{"compound": "Sc₃Ga₄", "space_group": "Immm", "method": "r²SCAN+rVV10", "bulk elastic modulus [GPa]": 86}
{"compound": "Sr2PtSi3", "space_group": "P6/mmm", "method": "r²SCAN", "bulk elastic modulus [GPa]": 73}
{"compound": "TiV₂C", "space_group": "Cmcm", "method": "r²SCAN", "bulk elastic modulus [GPa]": 226}
{"compound": "Ba₈Sb₁₀O₂₇", "space_group": "R3", "method": "r²SCAN", "bulk elastic modulus [GPa]": 69}
{"compound": "Na₂Co₁₂Si₇", "space_group": "P6̄", "method": "r²SCAN", "bulk elastic modulus [GPa]": 154}
{"compound": "iron germanium telluride (Fe₃GeTe₂)", "space_group": "P6₃/mmc", "method": "r²SCAN", "bulk elastic modulus [GPa]": 39}
{"compound": "ordered PdSe₀.₅S₀.₅", "space_group": "P4̄m2", "method": "r²SCAN", "bulk elastic modulus [GPa]": 99}
{"compound": "PbGeTe₂", "space_group": "Pm", "method": "r²SCAN+rVV10", "bulk elastic modulus [GPa]": 35}
{"compound": "Zr2GeTe", "space_group": "P63/mmc", "method": "r²SCAN", "bulk elastic modulus [GPa]": 86}
{"compound": "KY(SeO₃)₂", "space_group": "Pnma", "method": "r²SCAN", "bulk elastic modulus [GPa]": 32}
{"compound": "ilmenite-type magnesium metagermanate", "space_group": "R3̄", "experiment": "bulk modulus 187 GPa (ilmenite, cubic-anvil XRD)", "method": "r²SCAN+rVV10", "bulk elastic modulus [GPa]": 192}
{"compound": "Ca₄Ag₂O₇", "space_group": "P2₁/c", "method": "r²SCAN+U", "bulk elastic modulus [GPa]": 94}
{"compound": "CaGe₃Se₄", "space_group": "Pm", "method": "r²SCAN+rVV10", "bulk elastic modulus [GPa]": 40}
{"compound": "LiCuO", "space_group": "I4/mmm", "method": "r²SCAN+U+rVV10", "bulk elastic modulus [GPa]": 83}
{"compound": "Mg2PdAg", "space_group": "P4/mmm", "method": "r²SCAN", "bulk elastic modulus [GPa]": 83}
{"compound": "LiSc₂O₃", "space_group": "Cmmm", "method": "r²SCAN", "bulk elastic modulus [GPa]": 175}
{"compound": "1T-titanium(IV) selenide", "method": "r²SCAN+D4", "bulk elastic modulus [GPa]": 34}
{"compound": "RbAu3Al4", "space_group": "P4/mmm", "method": "r²SCAN", "bulk elastic modulus [GPa]": 23}
{"compound": "Ti₄MoC₄N", "space_group": "R3̄m", "method": "r²SCAN+rVV10", "bulk elastic modulus [GPa]": 293}
{"compound": "TiV₆Mo₃", "space_group": "P2₁/m", "method": "r²SCAN", "bulk elastic modulus [GPa]": 178}
{"compound": "TaVP", "space_group": "Pnma", "method": "r²SCAN", "bulk elastic modulus [GPa]": 241}
{"compound": "trivanadium heptaoxide (V₃O₇)", "space_group": "I4/mmm", "method": "r²SCAN", "bulk elastic modulus [GPa]": 172}
{"compound": "Y₂Fe₂Ni₁₅", "space_group": "R3̄m", "method": "r²SCAN", "bulk elastic modulus [GPa]": 170}
{"compound": "CaMg₄Zn₂", "space_group": "P4₂/mnm", "method": "r²SCAN", "bulk elastic modulus [GPa]": 42}